DFT results

DFT (r2SCAN) gives Fe substituting for Cu (site 2 of 4) in Pt2Cu3 (space group P4/mmm) (16.7% Fe) a density of states within about 0.4 eV of the Fermi level of 0.514 states/eV per atom, a spin polarisation near the Fermi level of -17.03 %, a net spin moment of the cell of 3.934 μB and a largest spin moment on one atom of 3.369 μB.

DFT (r2SCAN) gives selenium substituting for nitrogen (next to 1 Hf and 5 Ti) in Hf1 N4 Ti2 V1 (space group P4mm, #99) (substitution level 1/16) a density of states within about 0.4 eV of the Fermi level of 0.416 states/eV per atom, a spin polarisation near the Fermi level of 22.32 %, a net spin moment of the cell of 8.041 μB and a largest spin moment on one atom of 1.679 μB.

DFT (r2SCAN) gives gallium substituting for aluminum in Al1 Au1 Nb1 (space group P-6m2, #187) (substitution level 1/12) a lattice constant a of 4.388 Å, a lattice constant c of 3.032 Å, a mean distance from the doped site to its 3 nearest neighbours of 2.551 Å and a change in volume per atom of -0.081 %.

DFT (LDA) predicts that a (10-10)-oriented film of Ga1 Hf2 Ni4 Zn1 (approx. thickness 10 Å, Pt instead of the outermost Ni) has a work function of 4.22 eV.